{"compound": "wurtzite gallium monophosphide", "space_group": "P6₃mc, #186", "system": "+1.5% biaxial strain in (112̄0), no Poisson relaxation", "method": "r²SCAN", "energy relative to the unstrained cell [meV/atom]": 6.048, "mean in-plane stress, positive in tension [GPa]": 3.087}
{"compound": "PbSe₂ (lead diselenide)", "space_group": "Pa3̄, #205", "system": "+2.4% biaxial strain in (111), no Poisson relaxation", "method": "r²SCAN", "energy relative to the unstrained cell [meV/atom]": 9.235, "mean in-plane stress, positive in tension [GPa]": 1.862}
{"compound": "In₂AgPSe₂", "space_group": "I4̄m2, #119", "system": "+1% biaxial strain in (001), no Poisson relaxation", "method": "PET-MAD-S 1.6 (machine-learned potential)", "energy relative to the unstrained cell [meV/atom]": 1.842, "mean in-plane stress, positive in tension [GPa]": 1.063}
{"compound": "BiCaAsO₆", "space_group": "P312, #149", "system": "biaxially strained by -0.5% in the (112̄0) plane", "method": "GGA-PBEsol", "energy relative to the unstrained cell [meV/atom]": 0.329, "mean in-plane stress, positive in tension [GPa]": -0.809}